Calculated properties

## SrAg2Sn2 (#139)
r²SCAN results
magnetic moment: 0.0 μB/atom

## Bi25VO40 (#5)
r²SCAN results
magnetic moment: 0.0 μB/atom

## TaNi2Se3 (#11)
r2SCAN+rVV10 results
remark: the magnetic order is undecided
magnetic moment: 0.0 μB/atom

## Cs2NaRhF6 (#225)
r2SCAN+rVV10 results
magnetic moment: 0.0 μB/atom

## HfNiSi (#62)
r²SCAN results
magnetic moment: 0.0 μB/atom

## K3MnV2O8 (#12)
r2SCAN+U results
magnetic moment: 0.0 μB/atom

## Cs16LiAg7Nd8Br48 (Fm-3m)
HSEsol results
remark: 4f moments left out
magnetic moment: 0.0 μB/atom

## PrNi5B2 (P4/mmm)
r²SCAN results
remark: 4f moments left out
magnetic moment: 0.0 μB/atom